Calculated properties

When the tetragonal intermetallic RhAg<sub>3</sub>Zn<sub>4</sub> (110) surface in P4/mmm (4.3 Å thick layer) is calculated with r2SCAN, the mean distance to the nearest neighbour is 2.631 Å, the distance between the film's outermost nuclei is 2.753 Å and the shortest distance between two atoms is 2.553 Å. When the monoclinic intermetallic AuAgCuIn<sub>3</sub> (110) surface in C2/m (14.1 Å thick layer) is calculated with r2SCAN, the mean distance to the nearest neighbour is 2.684 Å, the distance between the film's outermost nuclei is 12.73 Å and the shortest distance between two atoms is 2.484 Å. We ran PBEsol on the (11-20) surface of AgCuF6 in R-3 (7.9 Å film) and found that its mean distance to the nearest neighbour is 1.830 Å, its distance between the film's outermost nuclei is 7.959 Å and its shortest distance between two atoms is 1.724 Å. When the (010) surface of In4GaPAs4 in Cm (4.2 Å film) is calculated with HSE06, the mean distance to the nearest neighbour is 2.488 Å, the distance between the film's outermost nuclei is 2.988 Å and the shortest distance between two atoms is 2.337 Å. We ran r2SCAN on the (100) surface of TaRhNiZn in I-4m2 (7.7 Å film) and found that its mean distance to the nearest neighbour is 2.560 Å, its distance between the film's outermost nuclei is 6.251 Å and its shortest distance between two atoms is 2.490 Å. We ran r²SCAN+D3(BJ) on a two-dimensional (2D) nanosheet of orthorhombic gold gallium telluride AuGaTe<sub>2</sub> in Ibam (2 monolayers) and found that its mean distance to the nearest neighbour is 2.605 Å, its height between the outermost atoms is 7.890 Å and its mean spacing of the layers is 4.891 Å. When a slab model of the (101) surface of intermetallic Ta<sub>5</sub>W<sub>4</sub>Zn (slab thickness ca. 13 Å, Miller indices {510} in the underlying cubic lattice, Nb substitution at the outermost Ta positions) is calculated with PBEsol, the mean distance to the nearest neighbour is 2.700 Å, the height between the outermost atoms is 11.67 Å and the distance from a replaced site to the nearest atom of the rest of the film is 2.592 Å. When the tetragonal intermetallic SrPd<sub>2</sub>GaSn (100) surface in P4/nmm (9.2 Å thick layer) is calculated with r2SCAN, the mean distance to the nearest neighbour is 2.690 Å, the distance between the film's outermost nuclei is 7.534 Å and the shortest distance between two atoms is 2.436 Å. We ran r2SCAN on the hexagonal intermetallic Ta<sub>2</sub>Fe<sub>3</sub>Ga (10-10) surface in P6<sub>3</sub>/mmc (12.5 Å thick layer) and found that its mean distance to the nearest neighbour is 2.508 Å, its distance between the film's outermost nuclei is 11.45 Å and its shortest distance between two atoms is 2.233 Å. We ran HSE06 on the monoclinic InAl<sub>3</sub>P<sub>2</sub>As<sub>2</sub> (010) surface in Cm (6.0 Å thick layer) and found that its mean distance to the nearest neighbour is 2.385 Å, its distance between the film's outermost nuclei is 4.487 Å and its shortest distance between two atoms is 2.315 Å. When the orthorhombic hafnium tungsten titanium oxide HfW<sub>2</sub>TiO<sub>8</sub> (001) surface in Immm (10.3 Å thick layer) is calculated with r2SCAN, the mean distance to the nearest neighbour is 1.963 Å, the distance between the film's outermost nuclei is 10.01 Å and the shortest distance between two atoms is 1.857 Å. When the orthorhombic intermetallic Ca<sub>6</sub>IrAg<sub>5</sub> (010) surface in Cmmm (7.6 Å thick layer) is calculated with r2SCAN, the mean distance to the nearest neighbour is 3.015 Å, the distance between the film's outermost nuclei is 4.972 Å and the shortest distance between two atoms is 3.004 Å. We ran HSE06 on the trigonal LiGeBiTe<sub>3</sub> (11-20) surface in P3m1 (6.4 Å thick layer) and found that its mean distance to the nearest neighbour is 2.744 Å, its distance between the film's outermost nuclei is 4.369 Å and its shortest distance between two atoms is 2.532 Å. We ran HSE06 on the tetragonal magnesium mercury zinc sulfide Mg<sub>2</sub>HgZnS<sub>4</sub> (100) surface in I-42m (8.5 Å thick layer) and found that its mean distance to the nearest neighbour is 2.435 Å, its distance between the film's outermost nuclei is 9.370 Å and its shortest distance between two atoms is 2.121 Å. We ran r2SCAN on the (11-20) surface of Sc2Zr3Zn2 in R3m (4.8 Å film) and found that its mean distance to the nearest neighbour is 2.818 Å, its distance between the film's outermost nuclei is 2.800 Å and its shortest distance between two atoms is 2.757 Å. We ran r2SCAN on the tetragonal intermetallic Sr<sub>6</sub>MgAg (100) surface in I4/mmm (8.6 Å thick layer) and found that its mean distance to the nearest neighbour is 3.607 Å, its distance between the film's outermost nuclei is 5.973 Å and its shortest distance between two atoms is 3.197 Å. We ran HSE06 on the (110) surface of BaSiF6 in Fm-3m (9.0 Å film) and found that its mean distance to the nearest neighbour is 1.795 Å, its distance between the film's outermost nuclei is 8.254 Å and its shortest distance between two atoms is 1.630 Å. When the orthorhombic zirconium niobium antimonide ZrNbSb (100) surface in Pnma (7.3 Å thick layer) is calculated with r2SCAN, the mean distance to the nearest neighbour is 2.776 Å, the distance between the film's outermost nuclei is 5.839 Å and the shortest distance between two atoms is 2.687 Å. When the trigonal intermetallic SrCaAu<sub>2</sub>Sn<sub>2</sub> (11-20) surface in P-3m1 (4.8 Å thick layer) is calculated with PBEsol, the mean distance to the nearest neighbour is 2.863 Å, the distance between the film's outermost nuclei is 3.115 Å and the shortest distance between two atoms is 2.757 Å. When a two-dimensional (2D) nanosheet of monoclinic Bi<sub>2</sub>OS<sub>2</sub> in C2/m (2 monolayers) is calculated with HSE06+D3, the mean distance to the nearest neighbour is 2.374 Å, the height between the outermost atoms is 8.888 Å and the mean spacing of the layers is 5.469 Å. We ran r2SCAN on the tetragonal intermetallic PdGaAl (100) surface in I4mm (6.7 Å thick layer) and found that its mean distance to the nearest neighbour is 2.578 Å, its distance between the film's outermost nuclei is 5.296 Å and its shortest distance between two atoms is 2.550 Å. We ran HSE06 on the (010) surface of MgMnBi2S4Br2 in C2/m (7.8 Å film) (remark: not the ground state) and found that its mean distance to the nearest neighbour is 2.520 Å, its distance between the film's outermost nuclei is 6.401 Å and its shortest distance between two atoms is 2.439 Å. We ran r2SCAN on a (100) slab of stishovite (SiO<sub>2</sub>) (10.5 Å thick layer) and found that its mean distance to the nearest neighbour is 1.735 Å, its distance between the film's outermost nuclei is 10.15 Å and its shortest distance between two atoms is 1.683 Å. When the (100) surface of BiAlO3 in Pnma (5.4 Å film) is calculated with r2SCAN, the mean distance to the nearest neighbour is 1.877 Å, the distance between the film's outermost nuclei is 4.568 Å and the shortest distance between two atoms is 1.765 Å. We ran PBEsol on a slab model of the (10-11) surface of intermetallic BaGa<sub>3</sub> (≈7 Å thick, Ga → Ge substitution at the outermost Ga sites) and found that its mean distance to the nearest neighbour is 2.773 Å, its height between the outermost atoms is 5.731 Å and its distance from a replaced site to the nearest atom of the rest of the film is 2.621 Å. When the orthorhombic SnGeTe<sub>2</sub> (100) surface in Fdd2 (15.1 Å thick layer) is calculated with r2SCAN, the mean distance to the nearest neighbour is 2.832 Å, the distance between the film's outermost nuclei is 12.89 Å and the shortest distance between two atoms is 2.665 Å. When the triclinic intermetallic Ni<sub>2</sub>Cu<sub>13</sub> (010) surface in P-1 (10.7 Å thick layer) is calculated with r2SCAN, the mean distance to the nearest neighbour is 2.458 Å, the distance between the film's outermost nuclei is 9.479 Å and the shortest distance between two atoms is 2.431 Å. When the rhombohedral scandium gallium nitride ScGaN<sub>2</sub> (10-10) surface in R-3m (3.6 Å thick layer) is calculated with HSE06, the mean distance to the nearest neighbour is 1.959 Å, the distance between the film's outermost nuclei is 2.553 Å and the shortest distance between two atoms is 1.912 Å. We ran r2SCAN on the (100) surface of Ca3Mg2In2 in Immm (9.3 Å film) and found that its mean distance to the nearest neighbour is 3.084 Å, its distance between the film's outermost nuclei is 7.708 Å and its shortest distance between two atoms is 2.874 Å. When the trigonal silver aluminum selenide AgAlSe<sub>2</sub> (11-20) surface in P3m1 (5.6 Å thick layer) is calculated with HSE06, the mean distance to the nearest neighbour is 2.424 Å, the distance between the film's outermost nuclei is 4.270 Å and the shortest distance between two atoms is 2.341 Å. When the monoclinic intermetallic Y<sub>3</sub>Cu<sub>4</sub>Zn<sub>2</sub> (010) surface in C2/m (4.3 Å thick layer) is calculated with r2SCAN, the mean distance to the nearest neighbour is 2.561 Å, the distance between the film's outermost nuclei is 2.825 Å and the shortest distance between two atoms is 2.414 Å. When the tetragonal intermetallic Rh<sub>4</sub>PtAl<sub>5</sub> (110) surface in P4/mmm (6.2 Å thick layer) is calculated with r2SCAN, the mean distance to the nearest neighbour is 2.558 Å, the distance between the film's outermost nuclei is 4.496 Å and the shortest distance between two atoms is 2.493 Å.